According to r²SCAN on HSE06 geometries, a Be-on-Ga substitution adjacent to a Fe-on-Ga substitution in α-GaN (charge 0, spin 3, about C1 symmetry, nucleus: Ga with 4 N at 1.93 to 1.95 Å, 3.16 Å from the atom with the most spin) (remark: a state with opposed spins is lower; not HSE06's ground state) has an e²qQ/h for ⁶⁹Ga of 12.5 MHz and a Voronoi spin population of the atom of 0.004 electrons.